First-principles data

crystal	space group	method	result
MgZr2Ru5B2	P4/mbm	DFT-r2SCAN	bare intraband plasma frequency ħω_p 3.38 eV; minimum unscreened ħω_p over polarizations 2.58 eV; lowest plasmon energy 17.76 eV; total solar absorptance of an opaque surface 43 %; daylight transmission at 10 nm thickness 26 %; width of the hyperbolic region 0.00 eV
Ba2In15Sn2	R-3m	DFT-r2SCAN	bare intraband plasma frequency ħω_p 4.10 eV; lowest plasmon energy 10.78 eV; plasmonic figure of merit −ε′/ε″ at 633 nm 1.1; total solar absorptance of an opaque surface 19 %; daylight transmission at 10 nm thickness 14 %; width of the hyperbolic region 0.00 eV